Simulation summary

amorphous Al2O3 surface with OH at an areal density of 7.2 nm⁻², surface Al atom (bonded to 4 O; 2.9 Å below the adsorbate-free surface's top heavy atom) beside reacted CF2 (turned into CH2F2O (with H2O from the slab, with no bond to the surface)), coverage 0.90 per nm² | PBEsol ΔSCF on r²SCAN+rVV10 geometries (remark: its lab check passed, but had no case like this; one small patch, and a learned potential made the glass; the surface is metastable, as it has a lower form; other products may be lower) | aluminum 2p3/2 core-electron binding energy shift (ΔCEBE) from the same level in the substrate 0.37 eV